DFT results

compound & symmetry & system & method & result \\
\hline
AuBSi & P6$_{3}$/mmc & - & DFT-LDA & density of states within about 0.2 eV of the Fermi energy 0.154 states/eV per atom \\
3R-WS2 & R3m & +1.6% uniaxial strain along [11-20] & PBE+D3(BJ) & strain averaged over the two transverse directions -0.332 % \\